Q: What does SCAN give for calcium gold silicide (CaAuSi) in P4/nmm, tetragonal (same cell size and shape as CaRhSi)?
A: The density of states within about 0.2 eV of the Fermi energy is 0.450 states/eV per atom.

Task: estimate the LDA (VWN) result for HfWS$_{2}$Te$_{2}$ in P3m1, trigonal.
Answer: density of states within about 0.2 eV of the Fermi energy 0.397 states/eV per atom

Q: What does DFT (LDA) give for Hf$_{2}$SiB$_{6}$ in P6/mmm, hexagonal?
A: The density of states within about 0.2 eV of the Fermi energy is 0.194 states/eV per atom.

Task: estimate the DFT (r2SCAN) result for Pt$_{2}$Cu$_{3}$ intermetallic in R-3m, rhombohedral (+2.4% (0001) biaxial strain).
Answer: density of states within about 0.2 eV of the Fermi energy 0.385 states/eV per atom, E$_{strain}$ 15.35 meV per atom and mean biaxial stress (tension positive) 7.291 GPa

Q: What does DFT (PBEsol) give for In5N2P2As in R3m (+0.8% biaxial strain in the (0001) plane)?
A: The density of states within about 0.2 eV of the Fermi energy is 0.086 states/eV per atom, the E$_{strain}$ is 1.221 meV per atom and the mean biaxial stress (tension positive) is 1.086 GPa.

Q: What does hybrid DFT (HSE06) give for chromium iron boride (CrFeB$_{2}$) in Amm2, orthorhombic?
A: The density of states within about 0.2 eV of the Fermi energy is 0.236 states/eV per atom, the DOS spin polarization near E$_{F}$ is 3.72 % and the largest local spin magnetic moment μ$_{spin}$ is 2.416 μB.

Q: What does vdW-DF-cx give for NbFe$_{4}$Pd intermetallic in F-43m, cubic?
A: The density of states within about 0.2 eV of the Fermi energy is 1.075 states/eV per atom, the DOS spin polarization near E$_{F}$ is -38.62 % and the largest local spin magnetic moment μ$_{spin}$ is 1.942 μB.

Q: What does optB88-vdW give for PtCu intermetallic in P4/nmm, tetragonal?
A: The density of states within about 0.2 eV of the Fermi energy is 0.786 states/eV per atom and the mean carrier speed at the Fermi energy is 4.387 10⁵ m/s.

Task: estimate the BEEF-vdW result for TiWCu intermetallic in P4/nmm, tetragonal.
Answer: density of states within about 0.2 eV of the Fermi energy 0.538 states/eV per atom

Q: What does r2SCAN+SOC give for tin niobium gallium nitride (Sn$_{3}$NbGa$_{2}$N$_{2}$) in P3m1, trigonal?
A: The density of states within about 0.2 eV of the Fermi energy is 0.418 states/eV per atom.

Q: What does hybrid DFT (HSE06) give for Heusler FeCo$_{2}$Ga (+0.8% (001) biaxial strain)?
A: The density of states within about 0.2 eV of the Fermi energy is 0.543 states/eV per atom, the DOS spin polarization near E$_{F}$ is -54.95 %, the largest local spin magnetic moment μ$_{spin}$ is 3.259 μB, the E$_{strain}$ is -0.371 meV per atom and the mean biaxial stress (tension positive) is 1.922 GPa.

Q: What does DFT (PBEsol) give for Ag$_{2}$Sn intermetallic in C2/c, monoclinic?
A: The density of states within about 0.2 eV of the Fermi energy is 0.294 states/eV per atom, the intraband plasma frequency ω$_{p}$ (isotropic average) is 6.154 eV and the orientationally averaged ρλ figure of merit is 12.98 10⁻¹⁶ Ω m².